First-principles data

At the PBEsol+D3(BJ) level, the (001) surface of Au3Cd2 (C2/m) (9.5 Å film) shows a work function of 4.50 eV. At the DFT-PBE level, the (100) surface of Sn3Ge2 (P4/mbm) (12.0 Å film) shows a work function of 4.10 eV. According to DFT-PBEsol, the (110) surface of AgInLi2 (F-43m, no. 216) (d_slab = 11.5 Å) has a work function of 3.92 eV. According to DFT-PBEsol, Mg substituting for Sb (site 4 of 4) in a sheet of Sb4AsTe4Br (12.5% Mg) (remark: doubtful) has a work function of 5.37 eV. According to DFT-PBEsol, the (110) surface of ThSi2 (I41/amd) (7.2 Å film) has a work function of 3.81 eV. At the PBE+SOC level, a (101)-oriented slab of NiRu (slab thickness ca. 8 Å, Miller indices {111} in the underlying cubic lattice, Cu substitution at the outermost Ni positions) shows a work function of 4.87 eV. At the DFT-PBE level, the (001) surface of Ge2NiRu (P21, no. 4) (d_slab = 9.5 Å) shows a work function of 4.32 eV. At the DFT-PBE level, the (100) surface of WGeSi (I4mm) (4.9 Å film) shows a work function of 4.78 eV. At the HSEsol level, the (110) surface of TaTe4 (P4/mcc) (18.8 Å film) shows a work function of 3.79 eV. According to DFT-PBE, a (110)-oriented slab of aluminum arsenide (thickness ≈ 12 Å, N substituted for the outermost As) (remark: doubtful) has a work function of 4.58 eV. At the DFT-PBEsol level, the (10-10) surface of N3NbTa2 (P-62m, no. 189) (d_slab = 18.0 Å) shows a work function of 4.71 eV. According to DFT-PBEsol, the (110) surface of Co2Fe5Ni3 (P2/m, no. 10) (d_slab = 8.5 Å) has a work function of 4.55 eV. According to DFT-PBEsol, the (110) surface of AlOs2Ta (Fm-3m, no. 225) (d_slab = 4.4 Å) has a work function of 4.72 eV. According to BLYP, the (11-20) surface of BiPdPtSb (P3m1, no. 156) (d_slab = 8.4 Å) has a work function of 3.91 eV. At the DFT-r2SCAN level, the (110) surface of SnTi2Zn (Pmmm, no. 47) (d_slab = 7.1 Å) shows a work function of 4.20 eV. At the WC level, the (111) surface of L12 Fe3Ni (d_slab = 8.3 Å) shows a work function of 4.91 eV. At the DFT (LDA) level, the (100) surface of AlBrN2Sn (I-4m2, no. 119) (d_slab = 7.4 Å) shows a work function of 5.56 eV. According to DFT-PBE, the (11-20) surface of WC-type tungsten mononitride (d_slab = 4.3 Å) has a work function of 4.39 eV. As measured, WN (phase not stated) has a work function of 5 eV (capacitor top electrode material). According to WC, the (001) surface of CrB-type tantalum monoboride (d_slab = 6.3 Å) has a work function of 3.73 eV. As measured, TaB (Cmcm) has a work function of 2.9 eV. According to DFT-PBE, the (010) surface of CdNiPt2 (C2/m, no. 12) (d_slab = 6.9 Å) has a work function of 4.45 eV. At the DFT-PBEsol level, the (11-20) surface of δ1-molybdenum mononitride (d_slab = 4.3 Å) shows a work function of 4.14 eV. As measured, MoN (phase not stated) has a work function of 5.33 eV (capacitor top electrode material). At the DFT-PBE level, a (311)-oriented slab of AuGe2 (thickness ≈ 8 Å, Al substituted for the outermost Ge) shows a work function of 4.25 eV. At the WC level, the (100) surface of C54 titanium digermanide (Fddd, no. 70) (d_slab = 8.7 Å) shows a work function of 4.01 eV. According to DFT-PBE, the (001) surface of Li3Mg2 (C2/m, no. 12) (d_slab = 8.9 Å) has a work function of 3.13 eV.